First-principles data

rev-vdW-DF2//r2SCAN+rVV10 run on H-covered diamond(110), reaction CH3(g) + H* → CH4(g) (abstraction by a radical) at a surface C atom, 1.07 nm² cell (remark: r2SCAN+rVV10 missed its lab check on barriers) finished: activation energy from the adsorbed state = 0.25 eV, apparent barrier referenced to separated reactants = 0.11 eV, reverse barrier from the adsorbed products = 0.81 eV, maximum uphill energy along the full pathway through desorption, from any state to any later one = 0.25 eV
ωB97M-V/C-PCM//B3LYP-D4 run on H3PO4-mediated Si–O bond scission in the SiO2 model cluster SiF3-OSi(OH)3 in water, microsolvated by 6 extra waters, 1 mol/L etchant, associative route (remark: this method missed its lab check; no saddle was found, so a constrained structure stands in for it) finished: G_rel of the 1st TS (forming Si–O bond, 25 °C, zero at separated reactants) = 45.2 kJ/mol
r²SCAN run on cubic osmium monosilicide (OsSi) (Pm-3m), unsupported Ø 0.81 nm nanowire with [100] axial orientation, made, 12 atoms/cell, cell formula Os6Si6, 300 K, I ∥ wire axis, site-projected within atomic spheres (remark: magnetic here, unlike the bulk, perhaps spuriously; functionals differ widely on its moments; its moments gain little, and may vanish with more k-points) finished: relative contribution of under-coordinated atoms to the ballistic conductance = 86.0 %
HSE06 run on monoclinic IGZO (InGaZnO4) (P2/m), complex formed by Mg on the Zn site and Li on the Zn site, Ga and Zn ordered in rows, charge 0, spin 1/2, about C1 symmetry, nucleus: Ga with 4 O at 1.84 to 1.88 Å, 2.65 Å from the atom with the most spin (remark: the isotropic part lacks core polarization) finished: isotropic hf interaction constant a of ⁶⁹Ga = -32.3 MHz, axial hyperfine coupling constant b of ⁶⁹Ga (with A∥ = a + 2b) = -0.32 MHz
RPBE on rescaled r2SCAN geometries run on orthorhombic Ru2 Si1 (Pnma), unsupported Ø 0.61 nm nanowire with [010] axial orientation, made, Ru6Si3 per period, 9 atoms in total finished: largest atomic moment, m_max = 1.27 μB, lowest signed atom-resolved magnetic moment (positive along the largest moment) = -0.02 μB, summed site magnetic moments Σm_i per 9-atom cell = 3.75 μB
r²SCAN run on orthorhombic Ag3 Sn1 (Pmmn), D0a, b < c < a, uniaxial tension along [001], other stresses relaxed (remark: past the first instability in r2SCAN) finished: separation of the neighboring silver atoms pulled apart most under tensile loading to 17.5% strain = 3.672 Å, separation of the neighboring silver atoms pulled apart most under tensile loading to 20% strain = 3.760 Å, separation of the neighboring silver atoms pulled apart most under tensile loading to 22.5% strain = 3.842 Å, separation of the neighboring silver atoms pulled apart most under tensile loading to 25% strain = 3.925 Å, separation of the neighboring silver atoms pulled apart most under tensile loading to 27.5% strain = 3.990 Å
HSE06 run on monoclinic HfO2 (P21/c), Ta on Hf's site next to Y on Hf's site, in its lowest form at each charge (remark: the supercell may bias an open shell's anisotropy; not checked against measurements) finished: lowest principal value of the elastic dipole tensor for q = +1, EF = E_VBM (positive = expansive) = 3.6 eV, intermediate principal double-force moment of the defect (elastic dipole, positive = expansive), charge +1, Fermi level at the top of the valence band = 5.3 eV, highest principal component of the elastic dipole tensor, P_max (charge state +1, Fermi level at the valence band maximum, positive for expansion of the host) = 5.9 eV
r2SCAN on HSE06 geometries run on aluminum nitride (AlN), complex formed by Mg on the Al site and Ga on the Al site, charge 0, spin 1/2, about Cs symmetry, nucleus: Ga with 4 N at 1.92 to 1.96 Å, part of the defect, 1.96 Å from the atom with the most spin finished: ⁶⁹Ga quadrupole coupling constant = 17.4 MHz, atomic spin population (Voronoi partitioning) = -0.005 electrons